crystal	space group	method	volume [Å³ per atom]
NaLiGa2Se4	C2221, #20	PET-OMat-S (machine-learned potential)	27